Simulation summary

3C-carborundum (F-43m), Cr at an interstitial site (Cr_{i}) / r²SCAN (remark: a lower state may be missing) / unpaired electrons (charge +3) 3 / unpaired electrons (charge +2) 4 / unpaired electrons (charge +1) 5 / local moment on the Cr atom (charge +3, in its PAW sphere) 1.83 μB / local moment on the Cr atom (charge +2, in its PAW sphere) 2.28 μB / local moment on the Cr atom (charge +1, in its PAW sphere) 2.62 μB
free-standing rs-MgO(210) (bulk space group Fm-3m, thickness of 9 cation layers), bare / HSE06 on r²SCAN+rVV10 geometries (remark: not checked against measurements; the k-mesh can miss a band edge) / electron affinity (from the bulk band edge, mean of both faces) -0.41 eV
V_O defect in amorphous In-Ga-Zn oxide, In/Ga/Zn = 1/1/4, 156-atom sample no. 5 / HISS (remark: a learned potential made the glass; not checked against measurements; corrected for the glass's own relaxation) / transition level below conduction band (+2/0, between each charge's most stable site) 0.11 eV
fluorite ceric oxide, Ru at an interstitial site (Ru_{i}) / r²SCAN / Bader charge of the Ru atom (defect charge +4) 1.59 e / Bader charge of the Ru atom (defect charge +3) 1.40 e / Bader charge of the Ru atom (defect charge +2) 1.21 e
gas-phase dissociative electron attachment e⁻ + Mo(NtBu)H2 → MoH2⁻ + NtBu / ωB97M-V//ωB97X-D3(BJ) (remark: not checked against measurements) / thermochemical threshold energy at 0 K 3.37 eV
α-aluminum(III) oxide, P at an interstitial site (P_{i}), charge +3, no free-carrier scattering, 1e20 defects/cm³, averaged over directions / PBEsol (partly with r²SCAN force constants) + T-matrix and Boltzmann transport (remark: the same calculation in r2SCAN missed its lab check on dopants that give free carriers; the defect's scattering is probably a little low) / lattice thermal conductivity at 300 K (with only the defect's force-constant change, as if it had no mass) 26.0 W/(m K)
isolated HfO2(111) slab of 5 cation planes built from the cubic P-43m phase, at +3% biaxial strain, bare, held to its symmetry / r²SCAN+rVV10 (remark: the same calculation in HSE06 missed its lab check; keeps its phase only while its symmetry is held; the k-mesh can miss a band edge) / ionisation energy (from the bulk band edge, polarization's positive face) 7.44 eV / ionisation energy (from the bulk band edge, polarization's negative face) 7.40 eV
Zn replacing Al at the 180° (10-10) DW in wurtzite-phase AlN, the zigzag inversion boundary IDB*, charge -1, one defect per 93 Å² of wall, wall moving held flat / HSE06 on r²SCAN+rVV10 geometries (remark: not checked against measurements) / barrier for the same area of wall without the defect 3.071 eV
InGaZnO4 (amorphous, low density, 5.24 g/cm³), Zn atom (bonded to 4 O at 1.91 to 2.02 Å) (the higher in coupling of 2 such), defect-free, quenched sample 7 / LAK on r²SCAN geometries (remark: such values missed their lab check; a learned potential made the glass) / quadrupole coupling C_Q of ⁶⁷Zn 15.4 MHz
the gas-phase dissociative electron attachment e⁻ + CF3OCF=CF2 → CF3OCCF2⁻ + F, parent molecule: perfluoro(methyl vinyl ether) / ωB97M-V//ωB97X-D3(BJ) (remark: not checked against measurements) / thermochemical threshold energy at 0 K 2.48 eV
gas-phase reaction SnMe3(acac) → SnMe3 + acac, acac: acetylacetonato / PBE0-D3(BJ) / shortest Sn-O distance to the leaving ligand in the reactant 2.101 Å / longest Sn-O distance to the leaving ligand in the reactant 2.387 Å / total Wiberg-Mayer bond order to the leaving ligand 0.69 / Bader charge on the leaving ligand in the reactant -0.74 e / electronic dissociation energy to unrelaxed fragments 389 kJ/mol
Cu at the Σ3 (111)[1-10] symmetric tilt grain boundary (coherent twin) in fcc Rh, 1.33 solute atoms per nm² / r²SCAN (remark: this method missed its lab check) / segregation energy from its most stable site in bulk Rh (negative if bound) (most stable site) -0.11 eV
the second transition state in the aqueous cleavage of the Si-N bond of Si(OH)3-NHSiH3 (a cluster model of silicon nitride) by water, 3 further explicit waters, in pure water, associative path; at this point: Si-N breaks / B3LYP-D4/C-PCM / Si-N distance (bond to the leaving group) 2.447 Å / magnitude of the imaginary frequency 161 cm-1
Ba-doped polar orthorhombic ZrO2 (Pca2₁) with Ba on 6.25% of cation sites and charge-compensating vacancies on 3.12% of O sites, (111) film at 0% biaxial strain, one quasi-random Zr30Ba2O62 cell, single domain, axis 1 the long one and 3 along the polarization as counted from fluorite / PBEsol (remark: not checked against measurements) / elastic constant C44 77 GPa / elastic constant C55 70 GPa / elastic constant C66 92 GPa
gas-phase reaction BH2(OMe) → BH3 + HCHO / PBE0-D3(BJ) (remark: not checked against measurements) / reaction enthalpy at 298 K 252.4 kJ/mol / reaction entropy at 298 K and 1 bar 139 J/(mol K)
GaN (gallium mononitride) (P63mc), substitutional In on the Ga site at the (11-20) prismatic stacking fault, with a shift of 1/2[1-101], charge 0 / r²SCAN (remark: not checked against measurements) / segregation energy (on the site nearest the fault plane, negative if bound) -0.132 eV
the gas-phase dissociative electron attachment e⁻ + Co(SiCl3)(CO)2 → Co(SiCl3)(CO)⁻ + CO / PBE0-D3(BJ)//ωB97X-D3(BJ) (remark: not checked against measurements; a ground state's spin is unsure) / thermochemical threshold energy at 0 K -1.09 eV
initially bare Al(110), after adsorbing 6.7 Br per nm², removal of one surface atom as AlBr(g), 0.90 nm² cell / rev-vdW-DF2//r²SCAN+rVV10 (remark: not checked against measurements; an upper bound) / removal energy (at the easiest site found, with any ligands taken from the surface) 2.08 eV
P42/nmc ZrO2 containing 1.56% uncompensated V_O per O site, clamped to the polar phase's (111) plane at +2% biaxial strain, in its own lowest orientation, Zr32O63 cell / r²SCAN+rVV10 / density 5.956 g/cm³ / effective polar phonon frequency 171 cm-1
the gas-phase reaction AlEt2Cl → AlEtCl + Et / r²SCAN-D4//PBE0-D3(BJ) (remark: not checked against measurements) / bond dissociation enthalpy at 298 K 290.5 kJ/mol
amorphous In-Zn-O with In:Zn = 1:2, O atom (bonded to 3 In; to 3 In and 1 Zn without the defect; 2.38 Å from the defect) at interstitial H (charge -1; as a hydroxyl; nearest metals Zn at 2.5 Å, Zn at 2.5 Å, Zn at 2.6 Å, Zn at 2.6 Å and In at 2.7 Å) / r²SCAN (remark: such values missed their lab check; a learned potential made the glass; it may ionize in a larger cell; metals trap two of the electrons, and in HSE06 such forms are almost never as stable as charge +1) / quadrupole coupling C_Q of ¹⁷O 3.23 MHz / field-gradient asymmetry η 0.29
epitaxial Ni strained to the in-plane lattice of Cu(110), 3 monolayers / r²SCAN+rVV10 / work function 4.36 eV / shortest distance from the first layer to substrate Cu 2.50 Å / Bader charge per atom of the first layer -0.02 e / magnitude of the top layer's Hirshfeld spin moment per atom 0.90 μB / top layer's d-band centre relative to the Fermi level -1.68 eV
amorphous Ga-Zn-O with Ga:Zn = 5:1, O atom (of those within 4 Å) whose 1s level changes most at an O vacancy (charge +2) / HSE06 on r²SCAN geometries (remark: such values missed their lab check; a learned potential made the glass; some sites include a lasting rearrangement of the glass) / size of the quadrupole coupling C_Q of ¹⁷O (mean over 7 sites) 5.10 MHz / size of the quadrupole coupling C_Q of ¹⁷O (lowest of 7 sites) 3.57 MHz / size of the quadrupole coupling C_Q of ¹⁷O (highest of 7 sites) 6.57 MHz / scatter (1σ) of the size of the quadrupole coupling C_Q of ¹⁷O (over 7 sites) 1.23 MHz
first transition state in the aqueous cleavage of the Si-O bond of Si(OH)3-OCH3 (a cluster model of deposited SiO2) by HF with H3O⁺, 3 further explicit waters, etchant at 1 mol/L, its parts already together, associative path; at this point: Si-F forms and 3 H transfers / ωB97M-V/SMD//B3LYP-D4 / Si-O Wiberg bond order (bond to the leaving group) 0.60 / intrinsic atomic orbital charge on the central Si 1.91 e / intrinsic atomic orbital charge on the leaving O -0.71 e / Si-F Wiberg bond order (forming bond) 0.19